Simulation summary

Ba2TaN3 [C2/c], (010) surface, ending in 2 Ba over 2 N, 2 Ba and 2 N
functional: r2SCAN
energy of filled surface states above the top of the valence band: 0.11 eV
tensile surface stress τ averaged over in-plane directions: 1.1 N/m

orthorhombic Y2Mo3O12(0 1 1) [No. 60], terminated by 2 O (out of 3 O), with Mo (out of MoO), O (out of MoO), O, O, O, O, O (out of 3 O), O, Y2Mo2, 6 O, Y2Mo2, O, 3 O, O, O, O, O, MoO, MoO, O, O, O, O, 3 O and O beneath
functional: r2SCAN
energy of filled surface states above the top of the valence band: 0.40 eV
tensile surface stress τ averaged over in-plane directions: 0.4 N/m

Ba(OH)Br [Pnma], (100) surface, ending in Br over O
functional: r2SCAN
energy of filled surface states above the top of the valence band: 0.56 eV
tensile surface stress τ averaged over in-plane directions: 0.1 N/m

KPO3NH3(0 1 0) [No. 14], terminated by 3 O, with PH3 beneath
functional: r2SCAN
energy of filled surface states above the top of the valence band: 0.77 eV
depth of empty surface states below the conduction band minimum: 0.18 eV
tensile surface stress τ averaged over in-plane directions: -0.2 N/m

Ag2VO2(PO4) [C2/m], (20-1) surface, ending in Ag2O over 3 O
functional: r2SCAN
energy of filled surface states above the top of the valence band: 0.30 eV
tensile surface stress τ averaged over in-plane directions: 0.6 N/m

Ba4Sn3O10(0 0 1) [No. 139], O-terminated, with Ba beneath
functional: r2SCAN
energy of filled surface states above the top of the valence band: 0.11 eV
tensile surface stress τ averaged over in-plane directions: 1.3 N/m

BaBAsS4(1 0 0) [No. 62], S-terminated, with BAs, 2 S and S beneath
functional: r2SCAN+rVV10
energy of filled surface states above the top of the valence band: 0.55 eV
tensile surface stress τ averaged over in-plane directions: 0.0 N/m

MgPdF6(01-12) [No. 148], F-terminated, with 2 F beneath
functional: r2SCAN
energy of filled surface states above the top of the valence band: 0.26 eV
tensile surface stress τ averaged over in-plane directions: 0.4 N/m

NaGdO2(0 0 1) [No. 141], O-terminated, with NaGd beneath
functional: r2SCAN
energy of filled surface states above the top of the valence band: 0.56 eV
depth of empty surface states below the conduction band minimum: 0.85 eV
tensile surface stress τ averaged over in-plane directions: 1.8 N/m

PbS(1 0 0) [No. 62], S-terminated, with Pb beneath
functional: r2SCAN+rVV10
energy of filled surface states above the top of the valence band: 0.40 eV
depth of empty surface states below the conduction band minimum: 0.13 eV
tensile surface stress τ averaged over in-plane directions: 0.8 N/m

CdCN2(01-12) [No. 166], N-terminated, with CdC beneath
functional: r2SCAN
energy of filled surface states above the top of the valence band: 0.25 eV
depth of empty surface states below the conduction band minimum: 0.40 eV
tensile surface stress τ averaged over in-plane directions: 0.5 N/m

Al2SeS2(1 1 0) [No. 109], Al-terminated, with a half-occupied layer of S and Se beneath
functional: r2SCAN+rVV10
energy of filled surface states above the top of the valence band: 0.11 eV
tensile surface stress τ averaged over in-plane directions: -0.2 N/m

CsSrF3(1 0 0) [No. 221], terminated by a half-occupied layer of CsF, with SrF2 beneath
functional: r2SCAN
energy of filled surface states above the top of the valence band: 0.74 eV
tensile surface stress τ averaged over in-plane directions: 0.3 N/m

trirutile V2WO6(1 1 0), terminated by 3 O, with V4W2O6 beneath
functional: r2SCAN+U
energy of filled surface states above the top of the valence band: 0.41 eV
tensile surface stress τ averaged over in-plane directions: 1.3 N/m

ordered In0.25Ga1.75O3(0 1 -1) [No. 2], terminated by 4 Ga, with O beneath
functional: r2SCAN
energy of filled surface states above the top of the valence band: 0.34 eV
tensile surface stress τ averaged over in-plane directions: -2.5 N/m

La6MoO12(0001) [No. 148], terminated by 3 O, with 3 O and 3 La beneath
functional: r2SCAN
energy of filled surface states above the top of the valence band: 0.22 eV
tensile surface stress τ averaged over in-plane directions: 1.1 N/m